Simulation summary

## (110)-oriented Ba2GeO2Te2 surface (No. 11), 9.3 Å thick layer
HSE12s results
remark: doubtful: it includes the strain energy of another functional's geometry
E_surf: 0.42 J m⁻²